Crystal  Space group  Case  Functional  Remark  Density of states within about 0.4 eV of the Fermi level [states/eV per atom]
In4NPAs2  #111  V_As (q = 0) defect, 32-atom cell  DFT-r2SCAN  -  0.198
Ta8Pb  #139  -  r²SCAN+rVV10  doubtful: the cell's symmetry or starting geometry may have kept it from a lower structure  0.883
RuCoGa2  Fm-3m  -  r²SCAN+rVV10  -  0.435
orthorhombic Cu2GeSe3  Imm2  Ru substituting for Cu, 1 in 10  r²SCAN+rVV10  -  0.256